Crystal, Space group, Theory, Remark, Result
intermetallic TaPt2Ag, "P4/mmm, No. 123", r2SCAN, -, "DOS within ~0.2 eV of EF 0.588 states/eV per atom; ⟨vF⟩ 4.397 10⁵ m/s; direction-averaged Drude plasma frequency 4.680 eV; in-plane Drude plasma frequency 4.757 eV; Drude plasma energy ħω_p along the c axis 4.522 eV; bulk resistivity × MFP, directional mean 11.56 10⁻¹⁶ Ω m²"
InGa4AlSb6, P3m1, PBEsol, without LO-TO splitting, top zone-centre optical mode 315 cm^-1